Simulation summary

Compound & Symmetry & Functional & Remark & Result \\
\hline
NSe$_2$ & P1, No. 1 & r2SCAN & signs depend on the cell's orientation & nonlinear optical coefficient d$_{12}$ -1.79 pm/V; nonlinear optical coefficient d$_{31}$ 1.05 pm/V; nonlinear optical coefficient d$_{32}$ 0.58 pm/V; nonlinear optical coefficient d$_{11}$ 0.16 pm/V \\
Bi$_2$MgSr$_2$ & Cmc2$_1$, No. 36 & r2SCAN & signs depend on the cell's orientation & nonlinear optical coefficient d$_{33}$ -25.4 pm/V; nonlinear optical coefficient d$_{32}$ -21.2 pm/V; nonlinear optical coefficient d$_{31}$ 6.87 pm/V \\